Simulation summary

According to PBEsol, W substituting for Si at the (131) twin boundary in C54 TiSi2 (1.37 solute atoms per nm², with a the shortest axis and c the longest) (remark: not checked against measurements) has a most-stable-site segregation energy, bulk TiSi2 same-site reference, negative when bound of -0.83 eV.